Crystal & Case & Theory & Remark & Result \\
\hline
amorphous In-Ga-Zn-O (In:Ga:Zn = 1:4:1) & In atom (neighbours O at 2.03, 2.09, 2.13, 2.19 and 2.30 Å; nearest metal Ga at 2.83 Å; 2.17 Å from the defect) at an O vacancy (charge +2; the missing O was bonded to 1 In and 2 Ga; nearest metals In at 2.2 Å, Ga at 2.7 Å, Ga at 2.8 Å, In at 3.3 Å and Ga at 3.5 Å) & HSE06 on r²SCAN geometries & such values missed their lab check, which had only other elements; a learned potential made the glass & quadrupole coupling C_Q of ¹¹⁵In -328 MHz; field-gradient asymmetry η 0.59 \\
*AlH(CH₃)₂Cl + *RhCl₂ → *Al(CH₃)₂Cl + *RhHCl₂ on the mixed Al/Rh-terminated RhAl(110) surface & - & optB88-vdW//rev-vdW-DF2 & this method puts whole depositions too far uphill; a bond is so stretched that an adsorbate may be little more than its pieces & reaction energy (each species adsorbed separately) 0.28 eV \\
Sr$_3$Ti$_2$O$_7$ member of the Ruddlesden-Popper homologous series & (001) film clamped to the lattice of SrRuO3, space group I4/mmm, the ideal Ruddlesden-Popper cell's axes a ≤ b, single domain at 0 K and fixed strain & DFT (LDA) & the same calculation in r2SCAN+rVV10 missed its lab check & mean static permittivity 116; static permittivity normal to the film 26.1; static permittivity along a 161; static permittivity along b 161; static permittivity along c 26.1 \\
Ge(111) surface with F termination & reaction H2(g) + F* → H* + HF(g) (exchange with a surface group; the two bonds swap partners) at a surface Ge atom, 1.25 nm² supercell & HSE06-D3(BJ)//r²SCAN+rVV10 & not checked against measurements; a state may be no true minimum & reverse barrier (from the adsorbed products) 1.84 eV \\
exit-channel complex of the gas-phase AlH(CH$_3$)$_2$ + SiH$_2$I$_2$ → Al(CH$_3$)$_2$I + SiH$_3$I ligand exchange & spin-zero state & ωB97X-D3(BJ) & - & Si-H distance (bond that the reaction forms) 1.47 Å; Si-H Mayer bond order (bond that the reaction forms) 0.95 \\
tetragonal (P42/nmc) Hf0.5Zr0.5O2 with Al on 6.25% of the cation sites and compensating vacancies on 1.56% of the O sites & clamped to the polar phase's (001) plane at -3% biaxial strain, in its own lowest orientation, one quasi-random Hf15Zr15Al2O63 cell & r²SCAN+rVV10 & the tetragonal cell is distorted, and is tetragonal only on average & mean Bader charge of Al 2.59 e; mean Bader charge of Hf 2.72 e; mean Bader charge of Zr 2.69 e; mean Bader charge of O -1.37 e \\
gas-phase reaction Co(CO)2(NO)(CNMe) → Co(CO)(NO)(CNMe) + CO & CNMe: methyl isocyanide & r²SCAN-D4//PBE0-D3(BJ) & this method missed its lab check; the functionals disagree widely; the program warned about an electronic state & bond dissociation enthalpy at 298 K 189.0 kJ/mol \\
monoclinic P21/c HfO$_2$ with 6.25% cation-site Al doping and 1.56% of O sites vacant for charge compensation & in-plane cell vectors of the polar phase's (111) plane scaled by -2% biaxial strain, own orientation of lowest energy, one special quasi-random Hf$_{30}$Al$_2$O$_{63}$ cell & DFT (LDA) & not checked against measurements; the monoclinic phase is strongly distorted & mean static permittivity (at fixed strain) 20.1; static permittivity normal to the film (at fixed strain, with its long axis at about 55° to the film's normal, its twofold axis at about 55° to the film's normal and the normal within its acute angle) 19.0; mean optical permittivity 4.87; lowest principal static permittivity (at fixed strain) 14.8; middle principal static permittivity (at fixed strain) 19.7; highest principal static permittivity (at fixed strain) 25.7 \\